Computed values

When a Ni-for-Si substitution in 4H-carborundum (P6₃mc, #186) (4H polytype, charge 0, spin 1, on the hexagonal site of Si, about Cs symmetry, nucleus: C with 3 Si at 1.86 Å and 1 Ni at 1.95 Å, 1.95 Å from the atom with the most spin) is calculated with PBEsol on HSE06 geometries, the isotropic ¹³C hyperfine coupling constant is 19.8 MHz, the dipolar part of the ¹³C hyperfine interaction, (A∥ − A_iso)/2 is 10.2 MHz and the spin density integrated over the atom's Voronoi cell is 0.240 electrons. We ran PBEsol on HSE06 geometries on Cl on a lattice site in carbon (Fd-3m, #227) (charge +1, spin 1, about C2v symmetry, nucleus: C with 4 C at 1.52 to 1.55 Å, 2.25 Å from the atom with the most spin, mean of 4 alike) and found that its isotropic ¹³C hyperfine coupling constant is 16.5 MHz, its dipolar part of the ¹³C hyperfine interaction, (A∥ − A_iso)/2 is 1.49 MHz and its spin density integrated over the atom's Voronoi cell is 0.029 electrons.